DFT results

| Crystal | Symmetry | Case | experiment | Method | Remark | Result |
|---|---|---|---|---|---|---|
| Ba2ScFeO6 | Fm-3m | - | - | HSEsol | not the ground state | theoretical widest DOS gap near the Fermi level E_F 1.682 eV; theoretical occupied-unoccupied gap 1.682 eV; highest spin magnetic moment among all atomic sites 2.746 Bohr magnetons |
| IrCo3Ni2 | No. 156 | (11-20) surface plane, 7.7 Å thick | - | LDA | doubtful: it includes the strain energy of another functional's geometry | γ_surf 2.91 J/m^2 |
| Ba2SrGe6 | No. 71 | - | - | PET-OMat-S (machine-learned potential) | - | atomic volume 31.1 Å³/atom |
| TiGa2 | No. 141 | (001) surface plane, 18.1 Å thick | - | HSE06 | doubtful: it includes the strain energy of another functional's geometry | γ_surf 1.37 J/m^2 |
| iron | No. 166 | (0001) surface plane, 7.7 Å thick | Fe (phase not stated): mean surface energy 2.1 J/m² (generally measured just below melting point) | LDA | doubtful: it includes the strain energy of another functional's geometry | γ_surf 3.39 J/m^2 |
| Mg3Pt2Au | No. 123 | neutral magnesium-on-gold antisite (Mg_Au), 54-atom host supercell | - | r²SCAN+SOC | - | density of states within about 0.4 eV of the Fermi energy 0.247 states/eV per atom |
| Ga6PAs4Sb | No. 25 | neutral antimony-on-gallium antisite (Sb_Ga) (site 3 of 6), 24-atom supercell, referenced to the pure elements | - | PBEsol | doubtful | defect formation enthalpy ΔH_f 2.17 eV |
| hcp Ag | P63/mmc | Al substituting for Ag, 1 in 36 | - | TM | doubtful | density of states within about 0.4 eV of the Fermi energy 0.257 states/eV per atom |
| Zr4AuGaN2 | P-6m2 | neutral Ga-on-Zr antisite (site 1 of 2), 32-atom cell, from the pure elements | - | SevenNet-l3i5 (machine-learned potential) | - | defect formation enthalpy ΔH_f 2.53 eV |
| CdZnS2 | No. 122 | (110) surface plane, 7.9 Å thick | - | HSE12s | - | theoretical electronic band gap 3.14 eV |
| AsS2 | No. 5 | two-dimensional structure, 2 layers thick | - | r²SCAN+D3(BJ)-ATM | doubtful: the cells may differ in a second way, such as a distortion that only some of them made, so their differences needn't come from the stated change | ionization potential 5.75 eV |
| Ba4AgGe | C2/c | (001) surface, 6.2 Å film | - | HISS | doubtful: it includes the strain energy of another functional's geometry | γ_surf 0.22 J/m^2 |
| LiH2N | No. 15 | two-dimensional structure, 2 layers thick | - | HISS | - | theoretical electronic band gap 4.78 eV |
| ScZrRu2 | No. 225 | (110) surface plane, 6.8 Å thick | - | r2SCAN | - | electron work function 4.33 eV |
| Be2SiCN4 | I-4 | - | - | SG4 | - | average electron effective mass 0.38 m_e |
| Ba2YInAg2S2Se4 | No. 12 | - | - | PBEsol | doubtful | ε(0) 22.5 |